{"formula": "orthorhombic ZnCu2GeS4", "xc": "an optimally tuned hybrid with spin-orbit coupling", "computed band gap [eV]": 1.9, "measured": "band gap = 2.25 eV (wurtz-stannite, direct)"}
{"formula": "Cu3Ni7", "sg": "C2/m, monoclinic", "xc": "r²SCAN", "computed band gap [eV]": 0.0}
{"formula": "ordered Zr0.5Ti0.5N", "sg": "R-3m, rhombohedral", "xc": "r²SCAN", "computed band gap [eV]": 0.0}
{"formula": "Al12TiMg16", "sg": "I-43m, cubic", "xc": "r²SCAN", "computed band gap [eV]": 0.0}
{"formula": "Ga3Pd4Ca2", "sg": "Cmce, orthorhombic", "xc": "r²SCAN", "computed band gap [eV]": 0.0}
{"formula": "nadorite (PbSbO2Cl)", "xc": "DD-r2SCANH with spin-orbit coupling", "computed band gap [eV]": 3.2}
{"formula": "MoW5Y36O72", "sg": "P-1, triclinic", "xc": "HSE", "computed band gap [eV]": 3.7}
{"formula": "Bi4As2S3", "sg": "P-3m1, trigonal", "xc": "evGW0", "computed band gap [eV]": 0.9}
{"formula": "VAl7La24O48", "sg": "Cm, monoclinic", "xc": "HSE", "computed band gap [eV]": 3.1}
{"formula": "Sc2SiSe4", "sg": "Fd-3m, cubic", "xc": "HSE", "computed band gap [eV]": 0.5}
{"formula": "SnLaO", "sg": "P4/nmm, tetragonal", "xc": "HSE", "computed band gap [eV]": 0.0}
{"formula": "otavite (CdCO3)", "sg": "R-3c, rhombohedral", "xc": "r2SCAN+rVV10", "computed band gap [eV]": 3.5}